{"formula": "hydroxylated m-HfO2(-111) with 2.3 terminal and 2.3 bridging OH groups per nm²", "case": "band of the Hf-O stretch of OH bonded to Hf (one mode per cell) at the reacting site before the step O-H* + WF6 → O-WF5* + HF, cell covering 1.3 square nanometres", "xc": "rev-vdW-DF2", "average interatomic distance in the bonds that stretch [angstrom]": 2.050}
{"formula": "splitting of RuCl2(CO)2* into RuCl2(CO)* and CO* on the (0001) face of ruthenium with preadsorbed nitrogen at 5.9 × 10¹⁴ cm⁻²", "case": "1.02 nm² of surface per periodic cell", "xc": "RPBE//rev-vdW-DF2", "remark": "the layer rearranges into a higher form than its reference, and a lower one may exist; the barrier may be too high, as the path starts above the reactants' lowest state; the saddle has no imaginary mode on a rigid slab", "reverse E_a relative to isolated adsorbed products [eV]": 1.36}
{"formula": "amorphous 2:1:1 indium-gallium-zinc oxide", "case": "O atom (bonded to 2 In and 1 Zn; 3.39 Å from the defect) (the higher in coupling of 2 such) at an O vacancy (charge +2; the missing O was bonded to 4 In; nearest metals In at 2.1 Å, In at 2.2 Å, In at 2.6 Å, In at 2.9 Å and In at 3.5 Å)", "xc": "HSE06 on r2SCAN geometries", "remark": "such values missed their lab check; a learned potential made the glass", "C_Q(¹⁷O) [MHz]": 5.90}
{"formula": "the reaction acac* + O* → CH3C(O)CHC(CH2)O* + OH* on Cu(111)", "case": "acac: acetylacetonate", "xc": "RPBE//rev-vdW-DF2", "remark": "a lower minimum lies just before the saddle", "energy barrier measured from the isolated adsorbed reactants [eV]": 0.71}
{"formula": "neutral Ne atom interacting with a neutral Cs atom in vacuum", "case": "lowest-energy electronic solution found, classical scattering integral over the repulsive part of the pair potential, energy as E_CM", "xc": "scalar-relativistic Hartree-Fock", "remark": "not checked against measurements; the basis may hold a barely bound electron too tightly", "elastic momentum-transfer cross section Q_m at 3000 eV [Å²]": 0.499}
{"formula": "underdense amorphous InGaZnO4 of density 4.75 g/cm³", "case": "O atom (neighbours Ga at 1.86 Å (which has 4 O), Zn at 1.99 Å (4 O), In at 2.13 Å (5 O); 1.7 Å from the defect) at an O vacancy (charge +2; the missing O was bonded to 1 In, 1 Ga and 1 Zn; nearest metals Zn at 2.0 Å, In at 2.3 Å, Ga at 2.9 Å, Zn at 3.2 Å and Ga at 3.3 Å)", "xc": "r2SCAN with half a core hole", "remark": "such values missed their lab check; a learned potential made the glass", "shift in the O K-edge absorption threshold with respect to the same atom without the defect [eV]": 0.08, "O K-edge XAS centroid shift vs. the same atom in the defect-free structure [eV]": -0.08}
{"formula": "P on the Al sublattice at the Σ3 (112)[1-10] symmetric tilt GB of Cu3Au-structured Al3Sc", "case": "substitutional at an Al site 1.8 Å from the GB plane, one solute per 1.64 nm²", "xc": "r2SCAN meta-GGA", "remark": "not checked against measurements", "segregation energy relative to a substitutional site in bulk Al3Sc (negative = favorable segregation) [eV]": -0.50}
{"formula": "wurtzite Al0.67Sc0.33N with Y on 8.33% of the cation sites", "case": "(0001) film at -1% biaxial strain, one quasi-random Al28Sc16Y4N48 cell, uniform polarization reversal through the layered hexagonal structure", "xc": "r2SCAN+rVV10", "remark": "not checked against measurements", "polarisation switching barrier [meV per formula unit]": 288.7, "energy difference between the reversed and initial states at fixed dopant positions [meV per formula unit]": 5.3}
{"formula": "molybdenum", "sg": "Im-3m, cubic", "case": "In substituting for Mo at the unstable stacking fault for 1/2[1-11] slip on (110)", "xc": "r2SCAN meta-GGA", "remark": "not checked against measurements", "E_seg at the site nearest the fault plane, negative for binding [eV]": -0.687, "Δγ per 1% of sites (dilute random solution estimate) [mJ/m²]": -26.4}
{"formula": "gaseous AlH(OMe)", "case": "name: hydrido(methoxo)aluminium", "xc": "ωB97X-D3(BJ)", "center-to-ligand Al-H separation [angstrom]": 1.601, "R_Al–O [angstrom]": 1.691, "angle H-Al-O [°]": 114}
{"formula": "free-standing fluorite (Fm-3m) CeO2(100) slab with 3 cation layers", "case": "before adsorption", "xc": "r2SCAN+rVV10", "remark": "not checked against measurements", "⟨q_Bader⟩ of cations in cation layer 1 (surface layer = 1, average of both faces) [e]": 2.33, "⟨q_Bader⟩ of cations in cation layer 2 (surface layer = 1, average of both faces) [e]": 2.38}
{"formula": "Ge–H bond-breaking reaction of SiGe with HF in aqueous media (cluster model: GeH(SiH3)F–H)", "case": "extra explicit waters: 3, etchant: 1 M, mechanism: associative", "xc": "ωB97M-V/SMD//B3LYP-D4", "remark": "this method missed its lab check; ωB97M-V's barriers for Ge and SiGe are far above those from measured etch rates", "gas-phase electronic contribution to ΔG‡ at 25 °C [kJ/mol]": 111.1, "continuum solvation contribution to the Gibbs energy of activation at 25 °C [kJ/mol]": -25.8, "ZPE part of the Gibbs barrier (25 °C) [kJ/mol]": -5.4, "ΔH_therm contribution to ΔG‡(25 °C) [kJ/mol]": 1.7, "ΔG‡ − ΔH‡ at 25 °C (entropic term, −TΔS‡) [kJ/mol]": 44.2}
{"formula": "polar Pca2₁ ZrO2 containing Be on 3.12% of cation sites together with compensating O-site vacancies on 1.56% of O sites", "case": "zero stress, single Zr31BeO63 SQS, homogeneous polarization switching via Pbcm, O ions crossing the cation planes", "xc": "HSE06 on r2SCAN+rVV10 geometries", "remark": "not checked against measurements", "polarisation switching barrier [meV per formula unit]": 171.1}
{"formula": "gas-phase ion-pair dissociation e⁻ + BiCl2 → BiCl⁺ + Cl⁻ + e⁻", "xc": "B2GP-PLYP-D3(BJ)//ωB97X-D3(BJ)", "remark": "not checked against measurements", "thermochemical threshold E_th(0 K) [eV]": 7.35}
{"formula": "substitutional S on Si sites at the (112)[1-10] symmetric tilt grain boundary of C11b-WSi2", "case": "solute on the most highly compressed Si site, 0.82 nm² of boundary per solute atom", "xc": "r2SCAN meta-GGA", "remark": "not checked against measurements", "segregation energy relative to a substitutional site in bulk WSi2 (negative = favorable segregation) [eV]": -0.21}
{"formula": "a Si dangling bond (backed by two Si and one Ge) near the interface of HfO2/SiO2 on Si0.5Ge0.5(001) strained to Si", "case": "0.5 Å into the Si0.5Ge0.5 from interface 1, the upper (001) face of Si0.5Ge0.5 against SiO2, total charge 0, reaction: Si• + H2 → Si-H + H", "xc": "HISS", "remark": "one path at one site in one model; the bonds that change differ from those named; the released atom ends up bonded, not free; the same calculation in HSE06 missed its lab check", "relative energy of the initial state (zero: separated neutral dangling bond and H2 gas molecule) [eV]": -0.25, "transition-state energy, E_TS, with the bare neutral dangling bond and H2 in the gas phase as the energy zero [eV]": 1.29, "ΔE_FS vs. DB⁰ + H2(g) [eV]": -0.02, "reaction energy from isolated reactants to isolated products [eV]": 1.01}